Computed values

Formula, Case, Method, Remark, Shortest bond length Zr-O [Å], Longest bond length Zr-O [Å], Bond length Zr-O (to the adsorbate) [Å]
hydroxylated (-111) face of monoclinic-phase ZrO2 bearing 4.5 bridging OH groups per square nanometer, "surface Zr atom (bonded to 6 O, and to O of the adsorbate; 1.7 Å below the adsorbate-free surface's top heavy atom) beside reacted BuPO3H2 (split into C4H10O3P (on Zr) and H (on O)), coverage 0.75 per nm²", r2SCAN+rVV10, other products may be lower, 2.09, 2.27, 2.15